DFT results

| Crystal | Space group | System | Functional | Remark | ⁶⁹Ga A-tensor eigenvalue of least magnitude [MHz] | Intermediate-magnitude principal value of the ⁶⁹Ga hyperfine tensor [MHz] | Principal value of A(⁶⁹Ga) with the greatest magnitude [MHz] |
|---|---|---|---|---|---|---|---|
| wurtzite GaN | P63mc | Co on Ga's site, charge -1, spin 3/2, about C3v symmetry, nucleus: Ga with 4 N at 1.94 to 1.95 Å, 5.17 Å from the atom with the most spin | HSE06 | the isotropic part lacks core polarization | 0.34 | 0.34 | 0.94 |